Ge₂Bi₅ (P1) by r2SCAN+rVV10 → volume 33.1 Å³ per atom
BaAgZnO3 (Cmc21) by DFT-r2SCAN → volume 15.0 Å³ per atom
MoMgO (P2₁/m), ISPIN = 1 by DFT-r2SCAN → volume 11.6 Å³ per atom
ZrY₂GeTe₆ (C2/m) by r2SCAN+rVV10 → volume 32.1 Å³ per atom